Calculations on a (21-32)-oriented CaAl5 surface (P6/mmm) with r2SCAN+rVV10 yield a work function of 4.00 eV. With DFT-r2SCAN, we obtain for a (001)-oriented CaZrSb surface (P4/nmm) a work function of 2.29 eV. Calculations on a (001)-oriented La3Pt2Zn3 surface (Cmcm) with DFT-r2SCAN yield a work function of 3.51 eV. Calculations on a (0001)-oriented In2S surface (R-3m) with r2SCAN+rVV10 yield a work function of 3.79 eV. Calculations on the (010) surface of HfMoO4 (Cmmm) with r2SCAN+rVV10 yield a work function of 4.14 eV. Calculations on a (112)-oriented W2CuAl5 surface (P4/mmm) with DFT-r2SCAN yield a work function of 4.55 eV. Calculations on the (10-1) surface of Rh2PtSn4 (C2/m) with DFT-r2SCAN yield a work function of 4.21 eV. With DFT-r2SCAN, we obtain for the (112) surface of Ag4TeS5 (I4/m) a work function of 5.35 eV. With DFT-r2SCAN, we obtain for a (0001)-oriented Tb5Se4 surface (R-3m) a work function of 3.48 eV. Calculations on the (010) surface of La2Pt3GaSi4 (Ibam) with DFT-r2SCAN yield a work function of 3.75 eV. With r2SCAN+rVV10, we obtain for a (120)-oriented Hf3Si surface (P42/n) a work function of 3.84 eV. Calculations on a (103)-oriented LaNi2P2 surface (I4/mmm) (nonmagnetic calculation) with DFT-PBEsol yield a work function of 3.57 eV.